Simulation summary

Within r2SCAN+U, K<sub>2</sub>VBr<sub>2</sub>Cl<sub>4</sub> in I4/m (remark: the magnetic order is undecided) is found to have a maximum local magnetic moment of 0.99 μ_B, a spontaneous magnetization of 0.05 T and an energy of the lowest non-ferromagnetic order relative to the ferromagnetic state of 0.0 meV per magnetic atom.
MnFeO<sub>3</sub>(OH) in Pm was studied in r2SCAN+U, where its magnetization M equals 0.0 μB per atom.
Ni<sub>3</sub>MnFe<sub>2</sub>O<sub>8</sub> in R-3m was studied in r²SCAN, where its volume equals 10 A^3/atom.
Within r²SCAN, Sr2CmTaO6 in P21 is found to have a calculated density of 7.92 g/cm^3, an E<sub>hull</sub> (compound itself excluded from the hull) of 34 meV/atom and an E<sub>coh</sub> of 6.55 eV per atom.
Within HSE06, Rb3AcF6 in P21/c is found to have a calculated electronic band gap of 7.7 eV.
Within PBE+U, Ra<sub>3</sub>Fe<sub>4</sub>CrO<sub>12</sub> in C2 is found to have a calculated electronic band gap of 1.9 eV.
CaYMn4Ge4 in P4/mmm was studied in r²SCAN, where its E<sub>form</sub> equals -0.6 eV per atom.
Within r2SCAN+U, MoFeO4 in Cmcm, orthorhombic is found to have a calculated density of 4.37 g/cm^3 and an E<sub>hull</sub> (compound itself excluded from the hull) of 23 meV/atom. As measured, MoFeO4 (β (MnMoO4 type, monoclinic), C2/m) has a density of 4.368 g/cm³ (X-ray density).
Cs3Ca2MgBi3 in Cmme was studied in r2SCAN+rVV10, where its magnetization M equals 0.0 μB per atom.
CaPm<sub>2</sub>Al<sub>2</sub>O<sub>7</sub> in I4/mmm was studied in r²SCAN (remark: 4f moments left out), where its magnetization M equals 0.0 μB per atom.
Within r²SCAN, Ta<sub>3</sub>C<sub>2</sub> in R-3m (no spin) is found to have an E<sub>form</sub> of -0.7 eV per atom.
BaF<sub>2</sub> in I4/mmm was studied in PBE, where its calculated density equals 5.59 g/cm^3, its E<sub>hull</sub> (compound itself excluded from the hull) equals 260 meV/atom and its E<sub>coh</sub> equals 5.03 eV per atom. When BaF2 (Fm-3m) is measured, the cohesive energy is 5.31 eV per atom (heats of formation). When BaF2 (fluorite, Fm-3m) is measured, the density is 4.83 g/cm³.
Within r²SCAN, YMnSi in P4/nmm is found to have a maximum local magnetic moment of 3.59 μ_B, a spontaneous magnetization of 0.00 T, a magnitude of the spin polarization at the Fermi level of 0.0 % and an energy of the lowest non-ferromagnetic order relative to the ferromagnetic state of -164 meV per magnetic atom.
NaGd2F7 in P-1 was studied in PBE, where its maximum local magnetic moment equals 6.84 μ_B, its spontaneous magnetization equals 1.20 T and its energy of the lowest non-ferromagnetic order relative to the ferromagnetic state equals 0.0 meV per magnetic atom.
Within r2SCAN+U, MgMn<sub>2</sub>Cl<sub>6</sub> in Pnnm is found to have a magnetization M of 0.0 μB per atom.
Within PBE, CeTa<sub>3</sub>N<sub>5</sub> in Cmcm is found to have a G of 118.7 GPa and a Young's modulus of elasticity of 305 GPa.